Calculated properties

LC-ωPBE-D3(BJ)/SMD//B3LYP-D4 gives the splitting of the Si–O linkage of Si(OH)3-OSi(NH2)3 (a molecular model of silicon oxynitride) by a molecule of H3PO4 in aqueous media (with 3 extra explicit water molecules and 1 M etchant, via an associative route) (remark: this method missed its lab check) a largest free energy barrier at 25 °C measured from the reactants or any preceding minimum of 61.7 kJ mol⁻¹ and a log₁₀(k_TST/s⁻¹) per bond (25 °C, [etchant] = 1 M) of 2.0.
harmonic transition-state theory on RPBE//rev-vdW-DF2 gives the SiHCl3* → SiCl3* + H* step on Si-terminated CoSi2(111) at an N,N'-diisopropylacetamidinate (iPr-amd) precoverage of 1.3 nm⁻² (1.49 nm² cell, iPr-amd: N,N'-diisopropylacetamidinate) (remark: may be too fast, as any rise to the separated fragments isn't counted; the reactant is unbound in this method, so this means little) a decadic logarithm of the forward rate coefficient in s⁻¹ at 200 °C of -5.6, a decadic logarithm of the forward rate coefficient in s⁻¹ at 300 °C of -2.4 and a decadic logarithm of the forward rate coefficient in s⁻¹ at 400 °C of -0.1.
r²SCAN gives Pd2Si in P-62m (Fe2P-type structure, in shear on (11-20) along [0001], other stresses relaxed) a shear stress (true) at 1.4% applied shear strain of 1.45 GPa, a shear stress (true) at 3.5% applied shear strain of 3.58 GPa, a shear stress (true) at 7% applied shear strain of 6.95 GPa, a shear stress (true) at 8.8% applied shear strain of 8.36 GPa, a shear stress (true) at 10.5% applied shear strain of 9.50 GPa and a shear stress (true) at 12.2% applied shear strain of 10.6 GPa.
HSE06//r2SCAN+rVV10 gives the reaction O(surface) + 2 HF(g) → 2 F(surface) + H2O(g) on SnO2(110) (rutile, initially clean) following 1:2 O-to-F exchange of 7.0 O/nm² (A = 1.29 nm² per surface cell) (remark: not checked against measurements; a rebuilt layer, which a real surface needn't reach; sensitive to the slab's thickness) a cumulative average reaction energy up to this coverage, starting from zero of -1.12 eV and a coverage-averaged reaction energy, 4.7 nm⁻² → this coverage of -0.26 eV.
RPBE + harmonic transition-state theory on rescaled r2SCAN geometries and vibrations gives diffusion of interstitial C in Zr in #194 (highest-D direction, (001) in-plane) (remark: the same calculation in r2SCAN missed its lab check on diffusivities) a log₁₀ D (D in m²/s) at 100 °C of -34.7, a log₁₀ D (D in m²/s) at 400 °C of -21.9, a log₁₀ D (D in m²/s) at 800 °C of -15.9, a diffusion activation energy Q (from the slope of the Arrhenius plot at 400 °C) of 2.14 eV and a log₁₀[D₀/(m² s⁻¹)] at 400 °C of -5.9.
binary-encounter-Bethe (BEB) theory on G0W0 levels//ωB97X-D3(BJ) gives gaseous CHF2I (name: difluoroiodomethane) (remark: not checked against measurements) a total ionization cross section at an incident electron energy of 12 eV of 0.544 Å², a total ionization cross section at an incident electron energy of 15 eV of 1.68 Å², a total ionization cross section at an incident electron energy of 20 eV of 3.48 Å², a total ionization cross section at an incident electron energy of 30 eV of 6.28 Å², a total ionization cross section at an incident electron energy of 50 eV of 8.59 Å² and a total ionization cross section at an incident electron energy of 70 eV of 9.15 Å².
HISS predicts that an O vacancy near the amorphous Al2O3/β-Ga2O3(-201) interface (1.1 Å from interface 1 on the β-Ga2O3 side, 3-fold Ga-coordinated site) (remark: one site in one model; a metastable level in HSE06; not converged with the cell's size; the same calculation in HSE06 missed its lab check) has a Fermi-level position of the +2/+1 charge-state crossover above the β-Ga2O3 VBM of 3.54 eV.
RPBE//r2SCAN+rVV10 predicts that the reaction OH* + tBuOH → OtBu* + H2O (surface group's replacement) on β-phase Ga2O3(010) surface after hydroxylation, with areal densities of 5.8 nm⁻² for terminal OH and 5.8 nm⁻² for bridging OH (lateral cell area of 1.37 nm²) (remark: not checked against measurements) has an E_ads of the unreacted molecule (negative = bound) of 0.27 eV, a reaction energy from separated reactants to separated products of 0.54 eV, an energy of the separated products relative to the separated reactants, at the best site found of 0.46 eV, a reaction energy ΔE, separated reactants → adsorbed products (before desorption) of 0.36 eV and an energy required to desorb the gaseous product of 0.17 eV.